{"formula": "CdAgTlTe3", "sg": "Cm", "case": "temperature: 300", "xc": "Boltzmann equation in PET-MAD, on a structure that the potential relaxed and DFT didn't", "remark": "without scattering by electrons", "κL along the highest-κL direction (BTE, MLIP, 300 K) [W/(m·K)]": 1.40, "phonon thermal conductivity κph in the direction where it is lowest, from the Boltzmann equation with an ML potential at room temperature [W/(m·K)]": 1.24, "max-to-min anisotropy ratio of the phonon thermal conductivity at room temperature from BTE calculations with a machine-learned force field": 1.14, "BTE-calculated a-axis lattice thermal conductivity κL at room temperature using a machine learning potential (MLP) [W/(m·K)]": 1.35, "lattice thermal conductivity κb at room temperature from BTE calculations with an ML potential [W/(m·K)]": 1.35, "lattice thermal conductivity κL in the c direction at room temperature from the phonon BTE with a machine learning interatomic potential [W/(m·K)]": 1.24}